Calculated properties

compound & symmetry & method & remark & result \\
\hline
Zr$_{2}$TiO$_{6}$ & Fddd & hybrid DFT (HSE06) & - & calculated least direct gap 4.52 eV \\
Pb$_{2}$MgIrO$_{6}$ & C2/m & hybrid DFT (HSE06) & - & calculated least direct gap 1.28 eV; density 9.69 g/cm³; energy above competing phases 76 meV/atom \\
WSe$_{5}$ & P1 & r²SCAN+rVV10 & - & calculated least direct gap 0.74 eV \\
BiGaO3 & Cm & hybrid DFT (HSE06) & - & calculated least direct gap 3.99 eV \\
SrB$_{2}$O$_{3}$(OH)$_{2}$ & P2$_{1}$/c & optB86b-vdW & - & calculated least direct gap 5.79 eV \\
CoWBO$_{6}$ & C2 & r²SCAN+U & - & calculated least direct gap 2.02 eV \\
GaP3N6 & P21/c & r²SCAN+rVV10 & - & calculated least direct gap 4.63 eV \\
ZnGaSi$_{2}$P$_{4}$ & C2 & r²SCAN+rVV10 & - & calculated least direct gap 1.18 eV \\
ZnBe$_{3}$P$_{2}$N$_{6}$ & P1 & DFT (r2SCAN) & - & calculated least direct gap 3.90 eV \\
MgOs2O6 & P321 & hybrid DFT (HSE06) & - & calculated least direct gap 1.20 eV; density 9.03 g/cm³; energy above competing phases 60 meV/atom \\
Cs3LiGe4 & Pnma & hybrid DFT (HSE06) & - & calculated least direct gap 1.60 eV; calculated band gap with spin-orbit coupling 1.60 eV; density 4.03 g/cm³; energy above competing phases -21 meV/atom \\
InVO$_{4}$-V & - & DFT (r2SCAN) & - & calculated least direct gap 1.98 eV \\
Be$_{4}$SiC$_{3}$ & R-3m & hybrid DFT (HSE06) & - & calculated least direct gap 4.26 eV \\
Fe2Se3 & Pmmn & hybrid DFT (HSE06) & - & calculated least direct gap 1.87 eV \\
Li$_{2}$Ca$_{2}$NdYF$_{12}$ & P1 & r²SCAN0 & 4f levels left out & calculated least direct gap 11.10 eV; calculated band gap with spin-orbit coupling 11.07 eV \\
CaMnFeNbN$_{4}$ & P-42$_{1}$m & hybrid DFT (HSE06) & - & calculated least direct gap 0.36 eV \\
Ni3HfO5 & Cm & r²SCAN+U & - & calculated least direct gap 3.64 eV \\
Rb4AuInSn3 & Cc & hybrid DFT (HSE06) & - & calculated least direct gap 0.84 eV; calculated band gap with spin-orbit coupling 0.83 eV \\
Sc$_{3}$InN$_{4}$ & Pm-3m & DFT (r2SCAN) & - & calculated least direct gap 1.11 eV \\
HoOBr & R-3m & hybrid DFT (HSE06) & 4f levels left out & calculated least direct gap 5.28 eV \\
OsGaAl & Fdd2 & hybrid DFT (HSE06) & - & calculated least direct gap 1.69 eV; calculated band gap with spin-orbit coupling 1.12 eV \\
Pa2Sn4O9 & I4/m & hybrid DFT (HSE06) & - & calculated least direct gap 3.31 eV \\
Li$_{2}$TaO$_{3}$ & P-1 & DFT (r2SCAN) & - & calculated least direct gap 0.68 eV \\
Zr$_{6}$O$_{6}$N$_{2}$Se$_{2}$S & P-3m1 & r²SCAN+rVV10 & - & calculated least direct gap 1.33 eV \\
TbMnAsTe & Pmmn & hybrid DFT (HSE06) & 4f levels left out & calculated least direct gap 0.65 eV; calculated band gap with spin-orbit coupling 0.53 eV \\
Na4MgWO6 & C2 & hybrid DFT (HSE06) & - & calculated least direct gap 5.09 eV; calculated band gap with spin-orbit coupling 4.99 eV \\
Ba2V3MoO4F17 & P1 & hybrid DFT (HSE06) & - & calculated least direct gap 5.11 eV; density 2.64 g/cm³; energy above competing phases 29 meV/atom \\
BaWSe$_{4}$ & Pnma & hybrid DFT (HSE06) & - & calculated least direct gap 1.60 eV \\
TlFeO2 & P42/mnm, no. 136 & r²SCAN+U & - & calculated least direct gap 2.51 eV \\
Zn$_{3}$GaN$_{3}$ & Pca2$_{1}$ & DFT (r2SCAN) & - & calculated least direct gap 0.16 eV \\
LiScGeS$_{4}$ & Pnma & hybrid DFT (HSE06) & - & calculated least direct gap 2.69 eV \\
CaAgSb & Pnma & r²SCAN+rVV10 & - & calculated least direct gap 0.57 eV \\